Calculated properties

Task: estimate the PET-OMat-S (machine-learned potential) result for a neutral molybdenum monovacancy (next to 6 Se) in hexagonal MoSeTe [P-6m2] (24-atom cell, chemical potentials of the pure elements) (remark: doubtful: it includes the strain energy of another functional's geometry).
Answer: formation energy 4.60 eV

Q: What does r²SCAN+D3(BJ) give for neutral interstitial gallium in rhombohedral In₂Ga₂Se₃Te [R3m] (32 atoms/cell)?
A: The largest host-atom relaxation distance is 0.320 Å.